Simulation summary

When monoclinic Ag2 Cu3 Ni1 Sn2 [Pm] is calculated with SOGGA, the density of states within about 0.4 eV of the Fermi level is 0.376 states/eV per atom. When a neutral Ta vacancy (next to 1 Au, 3 Ta and 12 V) in Ta3V8Au [P3m1] (36-atom cell) is calculated with OFR2, the density of states within about 0.4 eV of the Fermi level is 1.084 states/eV per atom. When Ge on the C site (next to 2 Mo, 1 Ti and 3 Zr) in triclinic C4 Mo1 Ti1 Zr2 [P1̄] (1 in 16) is calculated with r2SCAN meta-GGA, the density of states within about 0.4 eV of the Fermi level is 0.300 states/eV per atom. We ran DFT (PBEsol) on neutral antisite Ag on the Au sublattice in tetragonal Ag1 Au1 Pd6 [P4/mmm] (32-atom cell) and found that its density of states within about 0.4 eV of the Fermi level is 1.130 states/eV per atom. We ran HSE06 hybrid DFT on neutral antisite Rh on the Cu sublattice (site 1 of 3) in tetragonal Cu3 Mg4 Rh1 [P4/mmm] (32-atom cell) and found that its density of states within about 0.4 eV of the Fermi level is 0.324 states/eV per atom. When orthorhombic Rh5 Ru1 Y6 [Cmmm] is calculated with r2SCAN+SOC, the density of states within about 0.4 eV of the Fermi level is 0.389 states/eV per atom. When neutral antisite In on the Ni sublattice in hexagonal Au1 In2 Ni3 [P6̄m2] (36-atom cell) is calculated with r2SCAN+rVV10, the density of states within about 0.4 eV of the Fermi level is 0.541 states/eV per atom. When neutral antisite Ag on the Au sublattice (site 3 of 4) in tetragonal Ag1 Au9 In2 [P4/mmm] (24-atom cell) is calculated with HSE06 hybrid DFT, the density of states within about 0.4 eV of the Fermi level is 0.257 states/eV per atom.